amorphous Ge₂₉Si₃₀Se₂₂S₁₉ (at.%) | r2SCAN+rVV10 (remark: a learned potential made the glass) | dens. 3.52 g/cc
amorphous Al₀.₈₅Si₀.₁₅O₀.₆₃N₀.₆₃ | r2SCAN+rVV10 (remark: a learned potential made the glass) | dens. 3.10 g/cc
amorphous In₂O₃–SnO₂ (48.1 mol% In₂O₃, 51.9 mol% SnO₂) | r2SCAN+rVV10 (remark: a learned potential made the glass) | dens. 6.73 g/cc
amorphous (HfO₂)₀.₆₁₁(Y₂O₃)₀.₂₁₅(Al₂O₃)₀.₁₇₄ | r2SCAN+rVV10 (remark: a learned potential made the glass) | dens. 6.80 g/cc
amorphous (Al₂O₃)₀.₃₉₇(La₂O₃)₀.₃₂₈(HfO₂)₀.₂₇₆ | r2SCAN+rVV10 (remark: a learned potential made the glass) | dens. 5.59 g/cc
amorphous Sb12Te49Se39 | r2SCAN+rVV10 (remark: a learned potential made the glass) | dens. 5.38 g/cc
amorphous (In₂O₃)₀.₅₈₇(HfO₂)₀.₄₁₃ | r2SCAN+rVV10 (remark: a learned potential made the glass) | dens. 7.63 g/cc
amorphous Fe₆₁Zr₈B₃₁ (at.%) | DFT (r2SCAN) (remark: a learned potential made the glass) | dens. 7.05 g/cc
amorphous Zr₀.₆₂Hf₀.₃₈O₁.₀₄N₀.₆₄ | r2SCAN+rVV10 (remark: a learned potential made the glass) | dens. 7.19 g/cc
amorphous (HfO₂)₀.₅₁(ZrO₂)₀.₄(SrO)₀.₀₉ | r2SCAN+rVV10 (remark: a learned potential made the glass) | dens. 7.30 g/cc
amorphous (SiO₂)₀.₅₇₁(La₂O₃)₀.₂₆₄(Al₂O₃)₀.₁₆₄ | r2SCAN+rVV10 (remark: a learned potential made the glass) | dens. 4.25 g/cc
amorphous In₁₆As₇Se₇₇ (at.%) | r2SCAN+rVV10 (remark: a learned potential made the glass) | dens. 4.88 g/cc
amorphous Ni₆₇Ir₁₄Si₁₉ (at.%) | DFT (r2SCAN) (remark: a learned potential made the glass) | mass density ρm 10.446 g/cc | ⟨CN⟩ 12.053 | mean bond length ⟨d⟩ 2.507 Å | formation energy per atom -0.203 eV/atom
amorphous (ZrO₂)₀.₇₃₈(SiO₂)₀.₁₃₃(TiO₂)₀.₁₀₃(Al₂O₃)₀.₀₂₆ | r2SCAN+rVV10 (remark: a learned potential made the glass) | mass density ρm 4.895 g/cc | Young's modulus 125.929 GPa | average cation coordination number 6.035 | mean bond length ⟨d⟩ 2.064 Å | formation energy per atom -3.498 eV/atom
amorphous (SiO₂)₀.₈₁(Al₂O₃)₀.₁₂₅(Ta₂O₅)₀.₀₆₅ | a learned potential | ρ_mass 2.816 g/cc | atomic density (N) 65.931 atoms/nm³ | average cation coordination number 4.122
amorphous (SnO₂)₀.₇₄₇(In₂O₃)₀.₀₉₉(WO₃)₀.₀₈₈(ZnO)₀.₀₆₆ | r2SCAN+rVV10 (remark: a learned potential made the glass) | dens. 6.66 g/cc